La₅Ag₄In in P4/mmm, #123 by DFT-r2SCAN => reflectance (450 nm) 49 %, reflectance (550 nm) 54 %, reflectance (633 nm) 55 %, reflectance (650 nm) 55 %
TaRu₃ in P6₃/mmc, #194 by DFT-r2SCAN => reflectance (450 nm) 60 %, reflectance (550 nm) 61 %, reflectance (633 nm) 65 %, reflectance (650 nm) 65 %